Simulation summary

- bare W(110) surface, (cyclopentadienyl)trimethoxohafnium adsorbed on a full inhibitor layer of bis(dimethylamino)dimethylsilane (bound by SiMe2(NMe2)2 → SiC4H12N* + C2H6N*; 1.3 per nm²), 1.48 nm² cell: transition-state theory on optB88-vdW//r²SCAN+rVV10 (remark: not checked against measurements; with estimated vibrations) log10 of the rate constant of molecular desorption in s⁻¹ (150 °C) 10.3, log10 of the rate constant of molecular desorption in s⁻¹ (250 °C) 11.8, log10 of the rate constant of molecular desorption in s⁻¹ (350 °C) 12.9